First-principles data

We ran PBEsol on HSE06 geometries on the N_O-H_i associate in o-HfO2 (Pca21) (q = -1, S = 1/2, 3-fold coordinated O site with a mean Hf–O distance of 2.10 Å, approximate C1 symmetry) (remark: this charge is never the stable one; the electron may be partly the host's own) and found that its total hydrogen spin population is 0.01 electrons, its total hafnium spin population is 0.64 electrons, its total nitrogen spin population is 0.00 electrons and its total oxygen spin population is 0.35 electrons.
We ran PBEsol on HSE06 geometries on the Zr_La-H_i associate in hexagonal La2O3 (defect charge +1, electron spin 1/2, point symmetry ~C1) (remark: this charge is never the stable one) and found that its total hydrogen spin population is 0.32 electrons, its total lanthanum spin population is 0.15 electrons, its total oxygen spin population is 0.28 electrons and its total zirconium spin population is 0.26 electrons.
We ran r2SCAN on HSE06 geometries on the Ta_Zr-H_i associate in m-O2Zr (defect charge +1, electron spin 1/2, point symmetry ~C1) (remark: this charge is never the stable one) and found that its total hydrogen spin population is 0.02 electrons, its total oxygen spin population is 0.24 electrons, its total tantalum spin population is 0.61 electrons and its total zirconium spin population is 0.13 electrons.